First-principles data

Q: What does MGGAC give for the (100) surface of CaPtGeSi2 (I4mm) (12.8 Å film)?
A: The density of states N(E) averaged over approximately EF ± 0.2 eV is 0.310 states/eV per atom.

Task: estimate the OFR2 result for V(Al)× in AlAu₄ScMg₂ (R3̄m, no. 166) (32-atom cell, from the pure elements) (remark: doubtful: it includes the strain energy of another functional's geometry).
Answer: energy of formation 1.33 eV

Q: What does HISS give for the Hg₄PbSe₅ (100) surface (Imm2, no. 44) (4.4 Å film) (remark: doubtful: it includes the strain energy of another functional's geometry)?
A: The γ_surf is 0.14 J m-2.

Q: What does N12 give for the AlInSc (112̄0) surface (P6̄m2, no. 187) (13.9 Å film)?
A: The vacuum work function is 3.95 eV.

Q: What does BEEF-vdW give for V(Ge)× (site 2 of 7) in Ge₇Si₄C₃ (R3m, no. 160) (42-atom cell, from the pure elements) (remark: doubtful: it includes the strain energy of another functional's geometry)?
A: The energy of formation is 0.77 eV.

Q: What does PET-OMAD-S (machine-learned potential) give for In(Pd) in PdTa (P4/nmm, no. 129) (1 in 16)?
A: The energy of substitution is 1.13 eV.

Q: What does SOGGA11 give for Rh₅Cr₂V (I4/mmm, no. 139) (remark: doubtful: it includes the strain energy of another functional's geometry)?
A: The ΔEf is -0.20 eV/atom.

Task: estimate the HSEsol result for the AgSO₄ (100) surface (I4̄, no. 82) (11.7 Å film).
Answer: computed energy gap 0.00 eV

Task: estimate the PBEsol result for Ba3SrTaNbO9 (P3m1).
Answer: orientationally averaged electronic relative permittivity εr,∞ 4.517, static refractive index n(0) averaged over directions 2.125 and linear birefringence (e-ray index minus o-ray index) -0.093

Task: estimate the HSE06 result for a neutral C interstitial in Sr2Au4ZnGe3 (P-4m2) (30-atom cell, from the pure elements) (remark: doubtful: it includes the strain energy of another functional's geometry).
Answer: energy of formation 3.43 eV

Q: What does PBEsol give for NiCoW₂ (C2/m, no. 12)?
A: The density of states N(E) averaged over approximately EF ± 0.2 eV is 1.047 states/eV per atom, the mean magnitude of the group velocity on the Fermi surface is 3.350 10⁵ m/s, the modulus of rigidity (Hill average) is 71.41 GPa, the Hill-averaged Young's modulus is 197.2 GPa, the Voigt-Reuss-Hill Poisson ratio ν_VRH is 0.381 and the longitudinal wave velocity of the polycrystalline aggregate is 4.930 km/s.

Task: estimate the r2SCAN+rVV10 result for the Pb₂HgBr₄ (110) surface (C2/m, no. 12) (12.7 Å film).
Answer: ionization potential 5.94 eV

Task: estimate the r2SCAN0 result for GaNaTe₂ (I4̄2d, no. 122).
Answer: computed energy gap 3.28 eV

Q: What does HISS give for BiSnAg (I4mm, no. 107)?
A: The computed energy gap is 0.00 eV.

Q: What does BEEF-vdW give for the (100) surface of CuGaAl (P4/nmm) (4.1 Å film) (remark: doubtful: it includes the strain energy of another functional's geometry)?
A: The γ_surf is 0.98 J m-2.

Task: estimate the BEEF-vdW result for the CuHf₂Ge (110) surface (P2₁/m, no. 11) (9.0 Å film).
Answer: vacuum work function 4.89 eV

Q: What does WC give for the TcKRb₂O₄ (100) surface (I4̄, no. 82) (15.8 Å film) (remark: doubtful: it includes the strain energy of another functional's geometry)?
A: The γ_surf is 0.31 J m-2.

Q: What does evGW0@r2SCAN give for a sheet of AlAsSiS (P3m1) (2 layers)?
A: The computed energy gap is 2.28 eV.

Q: What does LDA give for Gaᵢ× in Ga₇InSe₅S₃ (P3m1, no. 156) (48-atom cell, from the pure elements) (remark: doubtful: it includes the strain energy of another functional's geometry)?
A: The energy of formation is 1.38 eV.

Task: estimate the r2SCAN result for AuRh₂Ba₅ (Fmmm, no. 69).
Answer: density of states N(E) averaged over approximately EF ± 0.4 eV 0.649 states/eV per atom

Q: What does LDA give for V(B)× in ZnMg₂BN₃ (P6₃/mmc, no. 194) (42-atom cell)?
A: The computed largest Eg near the Fermi energy is 0.530 eV and the computed gap between the highest occupied and lowest unoccupied levels is 0.000 eV.

Task: estimate the r2SCAN result for Ta₂BaS₆ (C2/m, no. 12).
Answer: computed energy gap 1.50 eV

Q: What does r2SCAN give for the Si₃C₂Ge (010) surface (Cm, no. 8) (7.8 Å film)?
A: The mean distance to the closest neighbouring atom is 1.772 Å, the vertical distance between the film's topmost and bottommost nuclei is 6.553 Å and the shortest interatomic distance is 1.397 Å.

Q: What does HSE06 give for Se(Zr)× in In₃TiZr₃Se₈ (R3̄m, no. 166) (30-atom cell)?
A: The density of states N(E) averaged over approximately EF ± 0.4 eV is 0.267 states/eV per atom.